Crystal; Space group; System; Theory; Remark; Result
an isolated pair of neutral Kr and Pd atoms; -; lowest electronic state found, spin-unrestricted; scalar-relativistic r2SCAN; -; "mean-square total spin ⟨S²⟩ at a distance of 1.3 Å 0.00; mean-square total spin ⟨S²⟩ at a distance of 1.4 Å 0.00; mean-square total spin ⟨S²⟩ at a distance of 1.5 Å 0.00; mean-square total spin ⟨S²⟩ at a distance of 1.6 Å 0.00; mean-square total spin ⟨S²⟩ at a distance of 1.8 Å 0.00; mean-square total spin ⟨S²⟩ at a distance of 2 Å 0.00"
amorphous In-Ga-Zn-O (In:Ga:Zn = 2:1:2); -; O atom (bonded to 1 In, 1 Ga and 2 Zn at 1.84 to 2.33 Å), melt-quench model no. 4, without defects; HSE06 on r2SCAN geometries; "such values missed their lab check; a learned potential made the glass"; ¹⁷O C_Q -4.10 MHz
Ru; P63/mmc; free-standing 0.21 nm thick (0001) film, 1 atomic layer; RPBE on rescaled r2SCAN geometries; -; g(EF), electronic density of states per atom at the Fermi level 1.82 states/(eV atom)
gas-phase reaction Y(Me-amd)3 → Y(Me-amd)2 + Me-amd; -; Me-amd: N,N'-dimethylacetamidinato; PBE0-D3(BJ); -; "minimum Y-N distance to the leaving ligand in the reactant 2.348 Å; longest Y-N contact to the leaving ligand before dissociation, in the reactant 2.352 Å; total Wiberg-Mayer bond index to the leaving ligand 0.86; Σq_Bader over the atoms of the leaving ligand, reactant state -0.74 e; non-ZPE-corrected dissociation energy to fragments in their unrelaxed geometries 496 kJ/mol"
SiOC(CF3)(CHC(CF3)(O)) adsorbed on the Rh (111) facet; -; -; optB88-vdW//rev-vdW-DF2; the same calculation in rev-vdW-DF2 missed its lab check; formation energy, gas references H2O, CH4, SiH4, HF and H2 6.30 eV
NiAl; Pm-3m; Pd migration by the vacancy mechanism, on Ni's site, paired with a vacancy of Ni; PBEsol on r2SCAN geometries; "the same calculation in r2SCAN missed its lab check; an upper bound"; Q at fixed vacancy concentration 2.59 eV
gas-phase reaction Ti(SiH3)(OMe)3 → Ti(OMe)3 + SiH3; -; -; ωB97M-V//PBE0-D3(BJ); not checked against measurements; "enthalpy of bond dissociation at 298 K 193.9 kJ/mol; Gibbs energy change on reaction at 298 K and 1 bar 137 kJ/mol; Gibbs energy change on reaction at 500 K and 1 bar 96 kJ/mol; Gibbs energy change on reaction at 700 K and 1 bar 56 kJ/mol"
InGaZnO4 in a low-density amorphous state at 5.53 g/cm³; -; "In atom (with a share of the trapped electrons; neighbours O at 2.13, 2.19, 2.20 and 2.31 Å; nearest metal Zn at 2.52 Å; 3.7 Å from the defect) at an O vacancy holding one H (charge -1; as H on metal; the missing O was bonded to 1 In, 2 Ga and 1 Zn; nearest metals Ga at 1.8 Å, In at 2.5 Å, Ga at 2.5 Å, Zn at 2.7 Å and Zn at 2.9 Å)"; LAK ΔSCF on r2SCAN geometries; "not checked against measurements; a learned potential made the glass; it may ionize in a larger cell; metals trap two of the electrons, and in HSE06 such forms are almost never as stable as charge +1; includes a lasting rearrangement of the glass; without the cell's charged background, about 0.2 eV higher per unit of positive charge"; In 3d core-level shift (CLS) from the mean In binding energy in the pristine film -1.24 eV